Simulation summary

rhombohedral Zn₄SSe₂Te [R3m] | PET-OMat-S (machine-learned potential) | lowest zone-center optical phonon frequency (negative if imaginary): 37.65 cm-1